First-principles data

Within r2SCAN+rVV10, the reaction N2H4(g) → N2H3* + H* (dissociative adsorption; N2H3 goes to the In atom and H to the N atom) at two bonded surface atoms (bare In and bare N) on clean (10-10) surface of InN (slab model with a 1.61 nm² lateral cell) is found to have a d(N–In) at the TS (bond formed) of 2.28 Å, a d(H–N) at the TS (bond formed) of 1.43 Å, a d(N–H) at the TS (bond cleaved) of 1.25 Å and a lower bound on the imaginary mode frequency at the first-order saddle point of 1277 1/cm.

Within ωB97M-V/C-PCM//B3LYP-D4, the breaking in water of the indium–oxygen bond of In(OH)2(H2O)-OIn(OH)2(H2O), a cluster mimicking In2O3, by NH2OH binding through its own oxygen (3 extra explicit H2O, [etchant] = 1 M, incoming ligand coordinates to the metal first) (remark: this method missed its lab check; in ωB97M-V/SMD it lies below a neighboring minimum, so is no barrier from that side; includes the metal's uptake of water; the metal may hold too few waters; forms with a further bridge, which can be much lower, were left out) is found to have a Gibbs free energy of TS3 (In-O bond cleavage) relative to the separated reactants at 25 °C of -50.0 kJ mol⁻¹.

The etch step (*Ge)2(*GeH)Ge(NH2) + HCl(g) → (*Ge)2GeCl(NH2) + *GeH2 (HCl breaking the Ge-Ge dimer bond) on germanium (100) surface in the 2×1 reconstruction with one hydrogen atom at each end of every dimer (simulation box with 1.28 nm² in-plane area) was studied in HSE06-D3(BJ)//r2SCAN+rVV10 (remark: r2SCAN+rVV10 missed its lab check on barriers; a higher saddle may lie on the way; a proton is already shared or passed in the adsorbed state), where its activation energy from the adsorbed state equals 1.90 eV.

An ordered monolayer of the thiol C8H18S (R-SH → RS* + ½ H2, R = octyl) on clean β-Mo2N(001) (molecules packed at 3.69 per nm², 2 to a cell) was studied in r2SCAN+rVV10 on rev-vdW-DF2 geometries (remark: not checked against measurements; r2SCAN+rVV10's magnetism here may be an artefact; the uncoated surface has a lower, rebuilt form), where its average reaction energy per adsorbate (uncoated surface and gas as reference, negative = favourable) equals -2.90 eV.

Within r2SCAN+rVV10, one adsorbed magnesium atom at a step with a triangular microfacet (B type) on the (111) surface of rhodium (remark: this method missed its lab check on barriers; the slab's magnetism may be an artefact) is found to have a hop barrier on the terrace at the top of the step of 0.093 eV, a step-edge diffusion barrier (hopping along the step's foot) of 0.243 eV, a descent saddle-point energy for the hop mechanism, relative to the upper-edge adsorption site of 0.620 eV, a saddle-point energy for hopping down the step relative to the terrace-diffusion saddle point of 0.610 eV, an Ea for step descent by exchange (initial state at the upper step edge) of 0.672 eV and an EES (exchange), descent saddle relative to terrace saddle of 0.662 eV.

Within r2SCAN on HSE06 geometries, Ge on La's site in hexagonal La2O3 [P-3m1] (charge -2, spin 1/2, about C1 symmetry, nucleus: O with 3 La at 2.24 to 2.33 Å, 2.66 Å from the atom with the most spin) (remark: this charge is never the stable one) is found to have an electric quadrupole interaction constant eQV_zz/h of O-17 of -1.37 MHz and a Voronoi atomic spin population ρ of 0.049 electrons.

Within TASK, an N vacancy with 2 H atoms added near the interface between Si3N4 and Si(001) (depth in a-Si3N4 = 3.7 Å, relative to interface 1) (remark: one site in one model; one charge is only metastable; the glass itself may hold the carrier; the passivant doesn't stay bonded at the defect; the defect moves or rebonds away from this site; the same calculation in HSE06 missed its lab check) is found to have an energy of the +3/+1 charge transition level above the valence-band maximum of silicon of -0.84 eV.

gaseous ReBr (name: rhenium monobromide) was studied in binary-encounter-Bethe (BEB) theory on G0W0 levels//ωB97X-D3(BJ) (remark: not checked against measurements; a ground state's spin is unsure), where its electron-impact TICS at 50 eV equals 10.7 Å², its electron-impact TICS at 70 eV equals 10.7 Å², its electron-impact TICS at 100 eV equals 10.0 Å², its electron-impact TICS at 200 eV equals 7.61 Å², its electron-impact TICS at 500 eV equals 4.33 Å² and its electron-impact TICS at 1000 eV equals 2.59 Å².

Within r2SCAN+rVV10, a 2-atom Ir cluster on Si(111), with one H on each top Si atom (lowest form found, including any reaction with the surface) (remark: an atom lies within the surface; it reacts with the surface, and a lower structure may well be missing) is found to have a shortest bond length to surface Si of 2.26 Å.

A Si atom (bonded to 3 H, and to Ir of the surface) of intact adsorbed SiH3 on Ir(111), with a quarter layer of O in fcc hollows (2×2) (coverage 0.98 per nm²) was studied in r2SCAN+rVV10 (remark: at best metastable, as a reacted form is lower), where its silicon–hydrogen bond length equals 1.49 Å, its Si–Ir bond length to the surface equals 2.39 Å and its height z (z = 0 at the top heavy atom of the adsorbate-free surface) equals 1.2 Å.

Be on Al's site in α-Al2O3 [R-3c] (net spin 3 μB at charge +2 and 2 μB at charge +1) was studied in DD-r2SCAN (remark: the spin is unsure; such values missed their lab check), where its photon energy of vertical emission on electron capture at charge +2, if radiative equals 7.18 eV and its vertical valence-band-to-defect transition energy, initial charge +2 equals 2.97 eV.

Within r2SCAN meta-GGA, a tin substitutional on gallium next to a zinc substitutional on gallium in zinc-blende GaAs (q = 0) (remark: such values missed their lab check; one k-point can split like atoms by about 0.3 eV) is found to have a defect-induced change in the 3d binding energy of one arsenic atom 1.5 Å from the center of the defect (initial-state model, relative to the perfect crystal) of 0.00 eV, a mean initial-state As 3d binding energy shift of 2 atoms at 3.1 Å from the defect centre, relative to the pristine crystal of -0.32 eV, a mean initial-state As 3d binding energy shift of 2 atoms at 3.3 Å from the defect centre, relative to the pristine crystal of 0.28 eV, a defect-induced change in the 3d binding energy of one arsenic atom 4.2 Å from the center of the defect (initial-state model, relative to the perfect crystal) of -0.35 eV and a defect-induced change in the 3d binding energy of one arsenic atom 4.4 Å from the center of the defect (initial-state model, relative to the perfect crystal) of 0.30 eV.

Within RPBE//r2SCAN+rVV10, the removal of one surface atom as NH3(g) on HF-dosed β-Si3N4(0001) with 6.0 nm⁻² OH and 6.0 nm⁻² NH, at HF coverage 2.7 nm⁻² (periodic surface cell, 1.50 nm² in area) (remark: not checked against measurements; a rebuilt layer, which a real surface needn't reach; an upper bound; the starting surface has a lower form) is found to have a lowest removal energy found among the sites, with any ligands supplied by the surface of 0.25 eV.

Within r2SCAN+rVV10 on rev-vdW-DF2 geometries, an ordered monolayer of the aminosilane C14H16F17NSi (O-H* + R-SiMe2(NMe2) → O-SiMe2R* + HNMe2, R = 1H,1H,2H,2H-perfluorodecyl) on hydroxylated monoclinic HfO2(-111) with terminal and bridging OH densities of 2.3 and 2.3 nm⁻² respectively (molecules packed at 2.29 per nm², 1 to a cell) (remark: not checked against measurements) is found to have an average reaction energy per adsorbate (uncoated surface and gas as reference, negative = favourable) of -1.82 eV.

Within RPBE on r2SCAN geometries, a chromium substitutional on silicon in Ti5Si3 [P63/mcm, no. 193] (element-rich limits at μi = μi(pure element) or where a vacancy formation energy reaches zero, other compounds neglected) (remark: not checked against measurements) is found to have a heat of solution of bulk chromium at the Ti-rich limit of 0.92 eV and a heat of solution of bulk chromium at the Si-rich limit of 2.92 eV.

Within PBEsol on rescaled r2SCAN geometries (VASP), Zr on B's site at the coherent twin boundary on (111) in BP [F-43m, no. 216] (polar rotation twin boundary, defect charge +1, with respect to the same defect in the bulk on the lower-energy side) (remark: not checked against measurements; uncertain by about 0.005 eV from the potential step across the fault) is found to have a relative defect energy ΔE at a hexagonal (h) site 1.0 Å from the fault mid-plane towards the anion-polar face of 0.275 eV and a site energy at 1.6 Å from the fault center toward the cation face (cubic stacking) of -0.050 eV.

Within r2SCAN meta-GGA, a free-standing 0.46 nm thick (010) film of RhSi [Pnma] (3 atomic layers, 300 K, current along [100], by projection on atomic spheres) (remark: magnetic here, unlike the bulk, perhaps spuriously; functionals differ widely on its moments) is found to have a relative contribution of atomic layer 1 from the top (rhodium and silicon) to the ballistic conductance of 35.7 % and a relative contribution of atomic layer 2 from the top (rhodium and silicon) to the ballistic conductance of 28.5 %.

F migration along the N-terminated Rh(111)/TiN(111) coincidence interface (16:13 heterointerface supercell, azimuthal angle 13.9°, misfit strain of -0.4% and -0.4% accommodated in TiN) was studied in r2SCAN meta-GGA (remark: this method missed its lab check; an idealized interface), where its Em(F_Rh–V_Rh) along [-101] equals 1.74 eV and its Em(F_Rh–V_Rh) along [1-21] equals 1.74 eV.

A phosphorus substitutional on tellurium next to a missing tellurium atom in zinc-blende CdTe (charge +1, Cs symmetry, local vibrational mode: the highest of 4 found about its light atoms, mainly a stretch of Cd-P) was studied in r2SCAN meta-GGA, where its harmonic vibrational wavenumber equals 335 1/cm and its harmonic vibrational frequency (64-site supercell, single k-point) equals 335 1/cm.

The band of the O-H stretch of OH bonded to Hf (one mode per cell) at the reacting site after the step Hf-O-H* + TiCl4 → Hf-O-TiCl3* + HCl (earlier: HfCl4 binds at O-H and loses Cl as HCl, then H2O replaces the grafted group's Cl with OH, releasing HCl (three times)) on α-cristobalite SiO2(101) with a single-silanol density of 4.9 nm⁻² (computational cell 1.6 nm² in area) was studied in rev-vdW-DF2 (remark: the product may have lower forms), where its mean bond distance of the stretching bonds equals 0.969 Å.

Within HSE06 ΔSCF on r2SCAN geometries, a sodium substitutional on tin next to a missing oxygen atom in α-SnO (charge +1, atom: Na with 3 O at 2.27 to 2.31 Å, part of the defect) (remark: such values missed their lab check, which had only other elements) is found to have a ΔEB(Na 1s) relative to Na_Sn (q = -1) of 0.80 eV.

the aqueous cleavage of the Ge-O bond of Ge(GeH3)3-OGeH3 (a cluster model of germanium's native oxide) by HCl (3 further explicit waters, etchant at 1 mol/L, its parts already together, associative path) was studied in ωB97M-V/C-PCM//B3LYP-D4 (remark: this method missed its lab check), where its Gibbs free energy of the reactant complex relative to the separated reactants at 25 °C equals 14.6 kJ mol⁻¹, its ΔG of the adduct intermediate with respect to the separate reactants at 25 °C equals -12.8 kJ mol⁻¹ and its ΔG(separated reactants → product complex) at 25 °C equals -12.6 kJ mol⁻¹.

Within r2SCAN molecular dynamics, the recoil ejection of Al from the surface of initially adsorbate-free Al(100) slab with F added at an areal density of 12.6 nm⁻² (kick along the outward normal to the Al atom, which has 6 Al-F and 2 Al-Al bonds to the surface and lies 1.16 Å below the highest atom, 1.27 nm² cell at 0 K, one trajectory after a recoil of 13.11 eV) is found to have a change in potential energy ΔU at t = 5.74 fs of 2.56 eV, a change in potential energy ΔU at t = 12.86 fs of 5.05 eV, a change in potential energy ΔU at t = 20.32 fs of 4.67 eV, a change in potential energy ΔU at t = 30.25 fs of 6.21 eV, a change in potential energy ΔU at t = 40.91 fs of 6.62 eV and a change in potential energy ΔU at t = 50.21 fs of 8.23 eV.

HfB2 [P6/mmm, no. 191] (AlB2-type crystal, [-12-10] shear loading on (10-10), cell otherwise free to relax) was studied in r2SCAN meta-GGA, where its elastic strain energy per atom at a shear strain of 19.9% equals 296.2 meV atom⁻¹, its elastic strain energy per atom at a shear strain of 21% equals 321.5 meV atom⁻¹, its elastic strain energy per atom at a shear strain of 21.9% equals 341.2 meV atom⁻¹, its elastic strain energy per atom at a shear strain of 22.8% equals 358.6 meV atom⁻¹ and its elastic strain energy per atom at a shear strain of 24.5% equals 389.3 meV atom⁻¹.